First-principles data

Within TASK, rhombohedral SrMgNBr in R-3m, rhombohedral is found to have a hole mass (harmonic mean over directions) of 1.270 m_e. Within TASK, tetragonal Cu2GaBSe4 in I-4, tetragonal is found to have a hole mass (harmonic mean over directions) of 0.545 m_e. Within LDA, tetragonal In2Al3P5 in I-4m2, tetragonal is found to have a hole mass (harmonic mean over directions) of 0.281 m_e, a shear modulus (Hill average) of 41.97 GPa, a Young's modulus (Hill average) of 107.5 GPa, an elastic constant C11 of 146.7 GPa and an elastic constant C12 of 36.22 GPa. Within LDA, monoclinic Zn2Ge2P3Bi in C2, monoclinic is found to have a hole mass (harmonic mean over directions) of 0.267 m_e. Within r2SCAN+D3(BJ), monoclinic Sb4O2S2TeSe in Cm, monoclinic (remark: doubtful) is found to have a hole mass (harmonic mean over directions) of 0.509 m_e. Rb2Na2MgZn3As4 in Fmm2 was studied in PBEsol (remark: doubtful: the gap is so narrow that the bands may be inverted), where its hole mass (harmonic mean over directions) equals 0.428 m_e. Within TASK, cubic Ba2LuAsO6 in Fm-3m, cubic (remark: doubtful) is found to have a hole mass (harmonic mean over directions) of 1.322 m_e. Within rev-vdW-DF2, trigonal Mg2SeBr2 in P-3m1, trigonal is found to have a hole mass (harmonic mean over directions) of 0.526 m_e, a shear modulus (Hill average) of 16.34 GPa, a Young's modulus (Hill average) of 41.11 GPa, an elastic constant C11 of 79.52 GPa and an elastic constant C12 of 20.66 GPa.